{"compound": "Y₃Al₅O₁₂ garnet", "system": "K replacing Al (K_Al), 16a site, 6-fold coordinated by O, average neighbour distance 1.92 Å, with elemental reservoirs", "method": "HSE06", "remark": "a lower state may be missing; not checked against measurements", "formation energy with the Fermi level at midgap [eV]": 8.42, "stable charge state q at midgap E_F [e]": -2, "defect formation energy of the -1 charge state for E_F at the valence band edge [eV]": 13.12, "defect formation energy of the -2 charge state for E_F at the valence band edge [eV]": 14.71}
{"compound": "MgAl₂O₄ spinel", "space_group": "Fd-3m, No. 227", "system": "Nb replacing Al (Nb_Al), chemical potentials referenced to the elemental phases", "method": "HSE06", "remark": "a hybrid suits this metal reservoir poorly; not checked against measurements", "formation energy with the Fermi level at midgap [eV]": 2.91, "stable charge state q at midgap E_F [e]": 1, "defect formation energy of the +2 charge state for E_F at the valence band edge [eV]": -3.96, "defect formation energy of the +1 charge state for E_F at the valence band edge [eV]": -0.68, "defect formation energy of the 0 charge state for E_F at the valence band edge [eV]": 3.83, "defect formation energy of the -1 charge state for E_F at the valence band edge [eV]": 9.57}
{"compound": "Al4Sb3As", "space_group": "P-43m", "system": "Nb on Al's site, an ordered alloy, with the pure elements as reservoirs", "method": "rev-vdW-DF2 with HSE06 band edges", "remark": "not checked against measurements", "formation energy with the Fermi level at midgap [eV]": 2.56, "stable charge state q at midgap E_F [e]": 0.00}
{"compound": "monoclinic As₂Se₃", "space_group": "C2/m, No. 12", "system": "Bi replacing Se (Bi_Se), 4i Wyckoff site, 3 As neighbours, mean distance 2.58 Å, chemical potentials set to the elemental phases", "method": "r2SCAN+rVV10 with HSE06 band edges", "remark": "not checked against measurements", "formation energy with the Fermi level at midgap [eV]": 0.95, "stable charge state q at midgap E_F [e]": -1}
{"compound": "HfSiO4", "space_group": "I41/amd", "system": "interstitial Pd, with the pure elements as reservoirs", "method": "HSE06", "remark": "a lower state may be missing; a hybrid suits this metal reservoir poorly; not checked against measurements", "formation energy with the Fermi level at midgap [eV]": 5.35, "stable charge state q at midgap E_F [e]": 0.00, "defect formation energy of the +4 charge state for E_F at the valence band edge [eV]": -2.03, "defect formation energy of the +3 charge state for E_F at the valence band edge [eV]": -1.61, "defect formation energy of the +2 charge state for E_F at the valence band edge [eV]": -0.48, "defect formation energy of the +1 charge state for E_F at the valence band edge [eV]": 1.80}
{"compound": "cubic ordered Mg₀.₁₂₅Zn₀.₈₇₅Se", "space_group": "F-43m, No. 216", "system": "As in an interstitial position (Asᵢ), chemically ordered alloy, elemental reservoirs (Δμ_i = 0 for all species)", "method": "r2SCAN with HSE06 band edges", "remark": "a lower state may be missing; not checked against measurements", "formation energy with the Fermi level at midgap [eV]": 3.32, "stable charge state q at midgap E_F [e]": 1}
{"compound": "cubic ordered AlSb₀.₁₂₅As₀.₈₇₅", "space_group": "F-43m, No. 216", "system": "I replacing As (I_As), ordered alloy, Wyckoff 4b, NN: 4 Al, d_avg = 2.48 Å, Δμ_i = 0 vs. pure elements", "method": "rev-vdW-DF2 with HSE06 band edges", "remark": "not converged with the cell's size; not checked against measurements", "formation energy with the Fermi level at midgap [eV]": 1.88, "stable charge state q at midgap E_F [e]": 2}
{"compound": "tetragonal ordered In₀.₅Al₀.₅P", "space_group": "P-4m2, No. 115", "system": "vanadium replacing Al, chemical potentials referenced to the elemental phases", "method": "r2SCAN with HSE06 band edges", "remark": "not checked against measurements", "formation energy with the Fermi level at midgap [eV]": 1.02, "stable charge state q at midgap E_F [e]": 0.00}
{"compound": "rhombohedral BaTiO₃", "system": "Be replacing Ti (Be_Ti), chemical potentials referenced to the elemental phases", "method": "HSE06", "remark": "a hybrid suits this metal reservoir poorly; not checked against measurements", "formation energy with the Fermi level at midgap [eV]": 5.12, "stable charge state q at midgap E_F [e]": -2, "defect formation energy of the -2 charge state for E_F at the valence band edge [eV]": 9.28}
{"compound": "rock-salt PbSe", "system": "B in an interstitial position (Bᵢ), chemical potentials referenced to the elemental phases", "method": "HSE06", "remark": "a lower state may be missing; not checked against measurements", "formation energy with the Fermi level at midgap [eV]": 2.42, "stable charge state q at midgap E_F [e]": 3, "defect formation energy of the +3 charge state for E_F at the valence band edge [eV]": 1.34, "defect formation energy of the +1 charge state for E_F at the valence band edge [eV]": 2.65}
{"compound": "Ge4SeS3", "space_group": "P-1", "system": "Br on Se's site, an ordered alloy, with the pure elements as reservoirs", "method": "rev-vdW-DF2 with HSE06 band edges", "remark": "not checked against measurements", "formation energy with the Fermi level at midgap [eV]": 0.30, "stable charge state q at midgap E_F [e]": 1}
{"compound": "wurtzite InN", "space_group": "P63mc", "system": "Ba on In's site, with the pure elements as reservoirs", "method": "r2SCAN with HSE06 band edges", "remark": "an unsure finite-size correction; not converged with the cell's size; not checked against measurements", "formation energy with the Fermi level at midgap [eV]": 1.41, "stable charge state q at midgap E_F [e]": 0.00}
{"compound": "MgZnSe2", "space_group": "P-4m2", "system": "Mn on Mg's site, an ordered alloy, with the pure elements as reservoirs", "method": "rev-vdW-DF2 with HSE06 band edges", "remark": "not checked against measurements", "formation energy with the Fermi level at midgap [eV]": 1.65, "stable charge state q at midgap E_F [e]": 0.00}
{"compound": "cadmium telluride (CdTe)", "system": "H replacing Te (H_Te), chemical potentials referenced to the elemental phases", "method": "r2SCAN+rVV10 with HSE06 band edges", "remark": "not checked against measurements", "formation energy with the Fermi level at midgap [eV]": 2.51, "stable charge state q at midgap E_F [e]": 1}
{"compound": "monoclinic ordered Sc₀.₁₂₅Al₀.₈₇₅N", "space_group": "Cm, No. 8", "system": "K replacing Sc (K_Sc), chemically ordered alloy, elemental reservoirs (Δμ_i = 0 for all species)", "method": "HSE06", "remark": "a hybrid suits this metal reservoir poorly; not checked against measurements", "formation energy with the Fermi level at midgap [eV]": 8.95, "stable charge state q at midgap E_F [e]": -2, "defect formation energy of the +2 charge state for E_F at the valence band edge [eV]": 7.77, "defect formation energy of the +1 charge state for E_F at the valence band edge [eV]": 8.51, "defect formation energy of the 0 charge state for E_F at the valence band edge [eV]": 9.94, "defect formation energy of the -1 charge state for E_F at the valence band edge [eV]": 11.86}
{"compound": "InAl3P4", "space_group": "P-43m", "system": "Pb on In's site, an ordered alloy, with the pure elements as reservoirs", "method": "HSE06", "remark": "a lower state may be missing; not checked against measurements", "formation energy with the Fermi level at midgap [eV]": 1.44, "stable charge state q at midgap E_F [e]": 1, "defect formation energy of the +1 charge state for E_F at the valence band edge [eV]": 0.24, "defect formation energy of the 0 charge state for E_F at the valence band edge [eV]": 2.05, "defect formation energy of the -1 charge state for E_F at the valence band edge [eV]": 4.27}
{"compound": "molybdite (MoO₃)", "system": "Al in an interstitial position (Alᵢ), chemical potentials referenced to the elemental phases", "method": "HSE06", "remark": "a lower state may be missing; not checked against measurements", "formation energy with the Fermi level at midgap [eV]": -6.45, "stable charge state q at midgap E_F [e]": 3, "defect formation energy of the +3 charge state for E_F at the valence band edge [eV]": -11.73, "defect formation energy of the +2 charge state for E_F at the valence band edge [eV]": -9.54, "defect formation energy of the +1 charge state for E_F at the valence band edge [eV]": -7.08, "defect formation energy of the 0 charge state for E_F at the valence band edge [eV]": -4.42}
{"compound": "rhombohedral Sb2Te3", "space_group": "R-3m", "system": "Bi on Sb's site, with the pure elements as reservoirs", "method": "r2SCAN+rVV10 with HSE06 band edges", "remark": "an unsure finite-size correction; not checked against measurements", "formation energy with the Fermi level at midgap [eV]": -0.32, "stable charge state q at midgap E_F [e]": 0.00}
{"compound": "MgZnO2", "space_group": "Pmc21", "system": "C on Mg's site, an ordered alloy, with the pure elements as reservoirs", "method": "r2SCAN with HSE06 band edges", "remark": "not checked against measurements", "formation energy with the Fermi level at midgap [eV]": 5.30, "stable charge state q at midgap E_F [e]": 2}
{"compound": "ordered Hf₀.₅Zr₀.₅O₂", "space_group": "P-1, No. 2", "system": "Ce replacing Zr (Ce_Zr), chemically ordered alloy, elemental reservoirs (Δμ_i = 0 for all species)", "method": "HSE06", "remark": "a hybrid suits this metal reservoir poorly; not checked against measurements", "formation energy with the Fermi level at midgap [eV]": 0.42, "stable charge state q at midgap E_F [e]": 0.00, "defect formation energy of the 0 charge state for E_F at the valence band edge [eV]": 0.42, "defect formation energy of the -1 charge state for E_F at the valence band edge [eV]": 4.00}
{"compound": "indium antimonide (InSb)", "system": "Ni in an interstitial position (Niᵢ), chemical potentials referenced to the elemental phases", "method": "rev-vdW-DF2 with HSE06 band edges", "remark": "an unsure finite-size correction; a lower state may be missing; not checked against measurements", "formation energy with the Fermi level at midgap [eV]": 1.31, "stable charge state q at midgap E_F [e]": 1}
{"compound": "monoclinic Al₇BN₈", "space_group": "Cm, No. 8", "system": "Ni replacing Al (Ni_Al), ordered alloy, Wyckoff 4b, NN: 4 N, d_avg = 1.90 Å, Δμ_i = 0 vs. pure elements", "method": "HSE06", "remark": "a hybrid suits this metal reservoir poorly; not checked against measurements", "formation energy with the Fermi level at midgap [eV]": 3.70, "stable charge state q at midgap E_F [e]": -1, "defect formation energy of the +3 charge state for E_F at the valence band edge [eV]": 2.07, "defect formation energy of the +2 charge state for E_F at the valence band edge [eV]": 2.33, "defect formation energy of the 0 charge state for E_F at the valence band edge [eV]": 4.39, "defect formation energy of the -1 charge state for E_F at the valence band edge [eV]": 6.22}
{"compound": "cubic ordered Ga₀.₂₅Al₀.₇₅P", "space_group": "P-43m, No. 215", "system": "Sb replacing Al (Sb_Al), chemically ordered alloy, elemental reservoirs (Δμ_i = 0 for all species)", "method": "r2SCAN with HSE06 band edges", "remark": "not checked against measurements", "formation energy with the Fermi level at midgap [eV]": 3.08, "stable charge state q at midgap E_F [e]": 2}
{"compound": "tetragonal PbTiO₃", "system": "Au replacing Ti (Au_Ti), chemical potentials referenced to the elemental phases", "method": "rev-vdW-DF2 with HSE06 band edges", "remark": "not checked against measurements", "formation energy with the Fermi level at midgap [eV]": 9.11, "stable charge state q at midgap E_F [e]": -3}